DFT results

BaAu2HfSe3S (space group P1) by AM05 -> electron effective mass 0.60 m_0
TaAs (space group #109), uniaxially strained by +1% along [001] by HISS -> cell volume per atom 17 Å³ per atom
VSi$_3$C$_4$ (space group #8) by optB88-vdW (remark: doubtful: it includes the strain energy of another functional's geometry) -> E$_{form}$ -0.1 eV/atom
Cu$_2$ZnIn$_2$Se$_2$S$_3$ (space group #8) by DFT-r2SCAN -> E$_{form}$ -0.7 eV/atom